Task: estimate the PBEsol result for Sn2Si3C3 (space group Pm).
Answer: average volume per atom 14.9 Å³ per atom

Task: estimate the HSE06 result for RbNaTiO3 (space group Cmcm).
Answer: average volume per atom 15.0 Å³ per atom